GGA-PBEsol gives LaNiCuGa (R3m) a formation energy from the elements of -0.42 eV atom⁻¹.

SCAN predicts that Y2Cu2GeSn (P3m1) has a formation energy from the elements of -0.75 eV atom⁻¹.

PBEsol+D3(BJ) gives Na2TlBiI4Br2 (P1) a formation energy from the elements of -1.28 eV atom⁻¹.

GGA-PBEsol predicts that ordered In0.2Al0.8As0.8Sb0.2 (Imm2) has a formation energy from the elements of -0.30 eV atom⁻¹.

r²SCAN predicts that ordered Ge0.4Si0.6 (R3m) has a formation energy from the elements of 0.01 eV atom⁻¹.

In the lab, Co2C (Pnnm) shows a formation enthalpy of 16.8 kJ/mol (298 K). optB86b-vdW predicts that Co2C (Pnnm) has a formation energy from the elements of 0.04 eV atom⁻¹.

GGA-PBEsol gives MgAgInSn (P3m1) a formation energy from the elements of -0.05 eV atom⁻¹.

HSE predicts that HfV2Ga4 (I4/mmm) has a formation energy from the elements of -0.44 eV atom⁻¹.